LaAlO3 with an amorphous structure, one Kr atom, at one cell's bottleneck, in a ring of 1 Al, 4 La and 5 O atoms, centred 1.32 Å from the nearest atom of the undisturbed glass, closest contact Kr to O 2.73 Å; r2SCAN on r2SCAN+rVV10 geometries (remark: not checked against measurements; a learned potential made the glass; bonds of the glass change; a lower path may be missing; counted from a lower form of the glass); ETS − E_min for diffusion (TS: highest point of the easiest path through the glass, min: lowest-energy site) 3.95 eV